Calculated properties

Calculations on the (100) facet of Ba1 Co1 Nd2 O5 (Immm) (3.7 Å film) with DFT-HSE06 yield a net magnetization of 1.00 μB/atom.